DFT results

L10 AuCu (P4/mmm), Mn substituting for Cu, 1 in 16 / optB88-vdW (remark: doubtful: it includes the strain energy of another functional's geometry) / substitution energy 0.16 eV
Ti₄Co₇Ge₆ (Im3̄m), substitutional silicon on the germanium site (SiGe), 1 out of 12 / DFT-HSE06 / substitution energy -0.70 eV
nine-layer rhombohedral BaRuO₃, substitutional tin on the ruthenium site (SnRu) (site 2 of 2), 1 out of 6 / DFT-PBEsol / substitution energy -0.85 eV
In₃PAs₂ (Pm), substitutional tellurium on the phosphorus site (TeP) (site 1 of 2), 1 out of 4 / PET-OMat-S (machine-learned potential) / substitution energy -0.07 eV
Ti12AgIn3 (P4/mmm), Pb substituting for In (site 2 of 2), 1 in 6 / DFT-r2SCAN / substitution energy 0.28 eV
Ta₅WCN₅ (Pm), substitutional sulfur on the nitrogen site (SN) (site 1 of 5), 1 out of 10 / DFT-PBEsol / substitution energy 2.99 eV
Sr2SnO4 (P42/ncm), Te substituting for Sn, 1 in 4 / SevenNet-0 (machine-learned potential) / substitution energy 2.62 eV
Ti₃AlN₂ MAX phase, substitutional molybdenum on the titanium site (MoTi) (6-fold site), 1 out of 24 / SevenNet-0 (machine-learned potential) / substitution energy 2.82 eV